{"formula": "orthorhombic Y₃AlO₆", "sg": "No. 36", "xc": "PBE", "volumetric mass density [g/cm³]": 4.87, "cohesion energy [eV/atom]": 6.90}
{"formula": "triclinic NaCa₂Fe₂O₅", "sg": "No. 1", "xc": "r²SCAN+U", "volumetric mass density [g/cm³]": 4.16}
{"formula": "tetragonal MgNiPt₂", "sg": "No. 139", "xc": "PBE", "volumetric mass density [g/cm³]": 13.46, "signed distance to the hull of all other phases (positive above) [meV per atom]": 59, "cohesion energy [eV/atom]": 4.78, "density of states at the Fermi energy [per eV per atom]": 1.23}
{"formula": "Li2TeI4", "sg": "Cmcm", "xc": "r²SCAN+D4", "volumetric mass density [g/cm³]": 4.08, "signed distance to the hull of all other phases (positive above) [meV per atom]": 129}
{"formula": "tetragonal RbBr₅", "sg": "No. 125", "xc": "r2SCAN", "volumetric mass density [g/cm³]": 3.91, "signed distance to the hull of all other phases (positive above) [meV per atom]": 19, "cohesion energy [eV/atom]": 1.92}
{"formula": "CaNi4Sn2", "sg": "I4/mcm", "xc": "r²SCAN+rVV10", "volumetric mass density [g/cm³]": 7.56, "signed distance to the hull of all other phases (positive above) [meV per atom]": -20, "cohesion energy [eV/atom]": 4.44, "density of states at the Fermi energy [per eV per atom]": 0.56}
{"formula": "hexagonal La₃Gd₃AuBi₂", "sg": "No. 189", "xc": "r2SCAN", "volumetric mass density [g/cm³]": 8.65, "signed distance to the hull of all other phases (positive above) [meV per atom]": -18, "cohesion energy [eV/atom]": 4.37, "density of states at the Fermi energy [per eV per atom]": 0.76}
{"formula": "Cs3Pt2", "sg": "R-3c", "xc": "r²SCAN+rVV10", "volumetric mass density [g/cm³]": 8.40, "signed distance to the hull of all other phases (positive above) [meV per atom]": 17, "cohesion energy [eV/atom]": 3.04, "density of states at the Fermi energy [per eV per atom]": 0.09}
{"formula": "monoclinic KAlICl₃", "sg": "No. 14", "xc": "r2SCAN", "volumetric mass density [g/cm³]": 2.44, "signed distance to the hull of all other phases (positive above) [meV per atom]": 15, "cohesion energy [eV/atom]": 3.40}
{"formula": "Sr3TcO6", "sg": "P21/c", "xc": "PBE", "volumetric mass density [g/cm³]": 5.09, "signed distance to the hull of all other phases (positive above) [meV per atom]": -128, "cohesion energy [eV/atom]": 5.39, "density of states at the Fermi energy [per eV per atom]": 0.52}
{"formula": "tetragonal LiYSiO₄", "sg": "No. 82", "xc": "r2SCAN", "volumetric mass density [g/cm³]": 4.09, "cohesion energy [eV/atom]": 6.27}
{"formula": "monoclinic Dy₃Re₂B₁₀", "sg": "No. 10", "xc": "PBE", "volumetric mass density [g/cm³]": 9.93, "signed distance to the hull of all other phases (positive above) [meV per atom]": 79, "density of states at the Fermi energy [per eV per atom]": 0.19}
{"formula": "orthorhombic CsCoS₂", "sg": "No. 71", "xc": "r²SCAN+rVV10", "volumetric mass density [g/cm³]": 3.86, "cohesion energy [eV/atom]": 3.84}
{"formula": "BaSb2O4", "sg": "P21", "xc": "r2SCAN", "volumetric mass density [g/cm³]": 4.67, "signed distance to the hull of all other phases (positive above) [meV per atom]": 74, "cohesion energy [eV/atom]": 4.55}
{"formula": "orthorhombic WReB", "sg": "No. 69", "xc": "r2SCAN", "volumetric mass density [g/cm³]": 17.78, "cohesion energy [eV/atom]": 7.48, "density of states at the Fermi energy [per eV per atom]": 0.555}
{"formula": "orthorhombic Cs₂Cr₃Se₄", "sg": "No. 42", "xc": "PBE", "volumetric mass density [g/cm³]": 4.42, "signed distance to the hull of all other phases (positive above) [meV per atom]": 66, "cohesion energy [eV/atom]": 3.38}
{"formula": "hexagonal BaAuSb", "sg": "No. 194", "xc": "r2SCAN", "volumetric mass density [g/cm³]": 8.07, "signed distance to the hull of all other phases (positive above) [meV per atom]": -127, "cohesion energy [eV/atom]": 3.75, "density of states at the Fermi energy [per eV per atom]": 0.03}
{"formula": "SnS2", "sg": "I-4", "xc": "r2SCAN", "volumetric mass density [g/cm³]": 2.43, "cohesion energy [eV/atom]": 3.44, "measured": "SnS2 (P-3m1): density 4.5 g/cm³ (288 to 298 K), cohesive energy 3.49 eV per atom (heats of formation)"}
{"formula": "orthorhombic FeNiSb₂", "sg": "No. 58", "xc": "r2SCAN", "volumetric mass density [g/cm³]": 8.20, "cohesion energy [eV/atom]": 3.66, "density of states at the Fermi energy [per eV per atom]": 0.43}
{"formula": "tetragonal LuYPd₂Bi₂", "sg": "No. 115", "xc": "r²SCAN+rVV10", "volumetric mass density [g/cm³]": 10.26, "signed distance to the hull of all other phases (positive above) [meV per atom]": 1, "cohesion energy [eV/atom]": 4.83, "density of states at the Fermi energy [per eV per atom]": 0.01}
{"formula": "tetragonal ThCo₂Ge₂", "sg": "No. 139", "xc": "PBE", "volumetric mass density [g/cm³]": 9.75, "signed distance to the hull of all other phases (positive above) [meV per atom]": -65, "cohesion energy [eV/atom]": 5.36, "density of states at the Fermi energy [per eV per atom]": 0.63}
{"formula": "CeBiThF4", "sg": "P63mc", "xc": "r²SCAN+U", "volumetric mass density [g/cm³]": 8.71, "signed distance to the hull of all other phases (positive above) [meV per atom]": 45}
{"formula": "cubic cesium germanium bromide", "sg": "No. 221", "xc": "r²SCAN+rVV10", "volumetric mass density [g/cm³]": 4.46, "signed distance to the hull of all other phases (positive above) [meV per atom]": 8, "cohesion energy [eV/atom]": 3.09}
{"formula": "tetragonal nickel germanide (NiGe)", "sg": "No. 129", "xc": "r2SCAN", "volumetric mass density [g/cm³]": 8.41, "signed distance to the hull of all other phases (positive above) [meV per atom]": 122, "cohesion energy [eV/atom]": 4.41, "density of states at the Fermi energy [per eV per atom]": 0.29}